DFT-r2SCAN run on (311) Cd6GeO8 surface (Fm-3m, no. 225) (remark: may be polar) finished: γ_surf = 1.17 J m-2
Boltzmann equation in r2SCAN+rVV10 run on Ge2Te3 (P-31m) (remark: without scattering by electrons) finished: κ_L,max/κ_L,min (r2SCAN+vdW, 300 K) = 2.52, minimum principal component of κ_ph(300 K) from the BTE at the r²SCAN level = 0.95 W m⁻¹ K⁻¹
Boltzmann equation in the hybrid HSE06 run on orthorhombic CrVO4 (Cmcm, no. 63) finished: relative weight of the Wigner coherence term in κ_lat at 300 K (BTE with the HSE06 hybrid functional) = 0.85 %, HSE06 mean relative line width of the phonon modes at 300 K from the Peierls-Boltzmann equation = 0.66 %
DFT-r2SCAN run on ThRu3C (Pm-3m, no. 221) finished: r2SCAN plasma frequency = 4.79 eV, ρ(300 K) for 8 nm × 8 nm wire from r2SCAN = 34.0 micro-ohm cm, electron-phonon resistivity at 77 K in the Ziman approximation = 1.70 micro-ohm cm, τ_Drude (300 K, r2SCAN) = 18.5 fs, temperature coefficient of the phonon-limited resistivity at 300 K in r2SCAN = 0.368 % per K, ρ_max/ρ_min over crystal directions in r2SCAN = 1.00
r2SCAN+U run on NiFeO(PO4) (Pnma) finished: maximum local moment m_max = 3.90 μB, μ_0M = 0.00 T, energy by which FM order is favored over the best competing order = -69 meV per magnetic atom
phonons at Γ and the response to a field (r2SCAN) run on ZrCuSiAs-type LaZnAsO (P4/nmm) finished: relative permittivity ε_r (static, AMSET input) = 24.1, ħω_po = 34 meV
r2SCAN, at 300 K with vibrations run on ε-NiIn finished: r2SCAN volume at 300 K including vibrational effects = 17.22 Å³/atom
derived from displacements and Berry phases for the dielectric response (r2SCAN) run on Al3CrO6 (R3, no. 146) finished: mean infrared-active phonon frequency = 471 1/cm
DFT-r2SCAN run on CuHg2GaS4 (I-42m, no. 121), temperature: 300 finished: κ_L,c(300 K) from DFT (r2SCAN) + phonon BTE = 0.66 W m⁻¹ K⁻¹
r2SCAN+U run on ZnCrP2O7 (P-1) finished: D_calc = 3.96 g/cm³, energy relative to competing phases = 28 meV atom⁻¹
DFT-r2SCAN run on (11-20) stillwellite-type LaSiBO5 surface (P31, no. 144) finished: γ_surf = 0.88 J m-2
r2SCAN+U+rVV10 run on 3R-CuFeO2 finished: heat of formation = -1.27 eV/atom; vs experimental value: formation enthalpy -122.5 kcal/mol, or -1.328 eV/atom (298 K)